DFT results

formula & space group & case & method & maximum host-atom displacement [Å] \\
\hline
Na2NiH4 & I4/mmm & neutral Li interstitial defect, 35-atom cell & r2SCAN meta-GGA & 1.600 \\
Zr2N2O & I4/mmm & neutral N self-interstitial, 25-atom cell & r2SCAN meta-GGA & 0.442 \\